First-principles data

r2SCAN gives LiMg2Ag (space group Fm-3m) a K0 of 49 GPa.

r2SCAN predicts that ordered TiGe0.5Si1.5 (space group C2221) has a K0 of 141 GPa.

r2SCAN gives Ba6CeO8 (space group Fm-3m) a K0 of 74 GPa.

r2SCAN+rVV10 predicts that NaLiMgTe2 (space group P3m1) has a K0 of 27 GPa.

PBEsol predicts that Sn4AsSe3 (space group R-3m) has a K0 of 60 GPa.

r2SCAN+rVV10 gives LuYAsTe (space group R3m) a K0 of 77 GPa.

r2SCAN predicts that Ti3SnC2 MAX phase has a K0 of 170 GPa.

r2SCAN gives LiMg4MnTi18N24 (space group Immm) a K0 of 257 GPa.

r2SCAN+rVV10 predicts that ordered CdSe1.5S0.5 (space group Pm) has a K0 of 61 GPa.

r2SCAN+U gives BaNi2F6 (space group P4/m) a K0 of 90 GPa.

r2SCAN gives Ni5Al6O14 (space group P2/m) a K0 of 207 GPa.

r2SCAN+rVV10 gives InTe3 (space group Im-3m) a K0 of 51 GPa.